First-principles data

DFT-r2SCAN gives La₂RhPtP₂ (P6̄m2) an electronic DOS at the Fermi energy of 0.26 per eV per atom.
DFT-r2SCAN predicts that Hf₃Fe₂Au (P4/mmm) has an electronic DOS at the Fermi energy of 0.56 per eV per atom.